Simulation summary

When SiCl adsorbed on Mo(110) precovered with 16.9 Si per nm² (1.12 nm² cell) is calculated with optB88-vdW//rev-vdW-DF2 (remark: the same calculation in rev-vdW-DF2 missed its lab check on clean surfaces; the surface itself rearranges; an adsorbed state may be short-lived), the change in adsorption energy from the clean surface (positive if weaker) is 1.30 eV. We ran rev-vdW-DF2 on the hydrogen adatom on the (0001) face of ruthenium with a pre-existing C5H5 adlayer of 2.5 rings per nm² (1.59 nm² cell) (remark: this method missed its lab check on clean surfaces; the clean surface's cell may differ in width) and found that its change in adsorption energy from the clean surface (positive if weaker) is -0.12 eV.